{"formula": "thermal ALD of NbSi2 on Si-terminated NbSi2(10-12) from NbCp(CO)4, then SiH2Cl2", "case": "doses: 10 Pa for 2 s then 100 Pa for 10 s, with 5 s purges", "xc": "a mean-field microkinetic model on optB88-vdW//rev-vdW-DF2 (worse than guessing on published processes)", "remark": "this model missed its lab check; the model has no sink for the precursor's carbon, so any that stays limits growth; saturation is unsure, as dense layers rebuild the surface; no growth of NbSi2, with solid SiC favoured; that may be false, as this functional puts deposition too far uphill", "net growth per cycle of niobium at a deposition temperature of 100 °C [atoms/nm²]": 0.00, "net growth per cycle of silicon at a deposition temperature of 100 °C [atoms/nm²]": 0.00, "net growth per cycle of niobium at a deposition temperature of 200 °C [atoms/nm²]": 0.00, "net growth per cycle of silicon at a deposition temperature of 200 °C [atoms/nm²]": 0.00, "net growth per cycle of niobium at a deposition temperature of 300 °C [atoms/nm²]": -0.078, "net growth per cycle of silicon at a deposition temperature of 300 °C [atoms/nm²]": -0.15}